formula & space group & theory & remark & net spin moment [μ_B/atom] \\
\hline
monoclinic YSb$_{3}$Se$_{6}$ & P2$_{1}$/m, #11 & DFT (r2SCAN) & - & 0.0 \\
orthorhombic Rh$_{2}$Ir & Cmcm, #63 & DFT (r2SCAN) & - & 0.0 \\
monoclinic V$_{3}$(O$_{2}$)F$_{13}$ & C2, #5 & r²SCAN+U+rVV10 & - & 0.0 \\
orthorhombic Te$_{2}$SO$_{7}$ & Pmn2$_{1}$, #31 & DFT (r2SCAN) & - & 0.0 \\
trigonal RbErHgCl$_{6}$ & P312, #149 & r²SCAN+rVV10 & 4f moments left out & 0.0 \\
orthorhombic VO & Cmcm, #63 & r²SCAN+U & - & 0.0 \\
monoclinic Na$_{2}$AuP & C2/c, #15 & hybrid DFT (HSE06) & - & 0.0 \\
trigonal Pt$_{4}$AgIn$_{5}$ & P3m1, #156 & DFT (r2SCAN) & - & 0.0 \\
monoclinic CsLiGaF$_{5}$ & C2/c, #15 & r²SCAN+rVV10 & - & 0.0 \\
cubic Sc$_{3}$ZrSe$_{4}$ & Pm$\bar{3}$m, #221 & DFT (r2SCAN) & - & 0.0 \\
Zn5OS4 & I-4 & r²SCAN+rVV10 & - & 0.0 \\
LiNbO3-type FeScO$_{3}$ & R3c, #161 & r²SCAN+U & - & 0.0 \\
tetragonal Tl$_{4}$CdTe$_{3}$ & I4/mcm, #140 & r²SCANh & - & 0.0 \\
orthorhombic NiTe$_{2}$ & Pnma, #62 & DFT (r2SCAN) & - & 0.0 \\
monoclinic ScWB$_{4}$ & P2/m, #10 & DFT (r2SCAN) & - & 0.0 \\
PdH & Fm-3m & DFT (r2SCAN) & - & 0.0 \\